Computed values

Crystal & Space group & Method & Result \\
\hline
tetragonal AcSrON & P4/mmm & DFT-r2SCAN & nearest neighbours (Ac–O) 2.66 Å; nearest neighbours (Sr–N) 2.66 Å \\
trigonal UHgNaBr$_{6}$ & P$\bar{3}$1c & r2SCAN+rVV10 & calculated band gap 0.3 eV \\
trigonal CoBiTlCl$_{6}$ & P312 & r2SCAN+U+rVV10 & magnetisation 0.13 T \\
tetragonal AgCu$_{3}$Pd$_{12}$ & P4/mmm & DFT-r2SCAN & permittivity at 633 nm (ε1) -13; permittivity at 633 nm (ε2) 18 \\